With DFT (LDA), we obtain for Ge₂PbSn [P4̄m2, #115] (remark: doubtful: it includes the strain energy of another functional's geometry) an E_f of 0.16 eV atom⁻¹.